Within r2SCAN with the RPA's correction, a neutral vacant oxygen site (Va_O) in ilmenite-type magnesium metastannate is found to have a RPA-corrected E_f(V_O) of 4.87 eV.